Calculated properties

* Mg4HfAg5 (P4/mmm): r2SCAN+SOC (remark: doubtful: it includes the strain energy of another functional's geometry) heat of formation -0.1 eV/atom
* Ni₃Co₂Si₁₀ (No. 71): r²SCAN heat of formation -0.4 eV/atom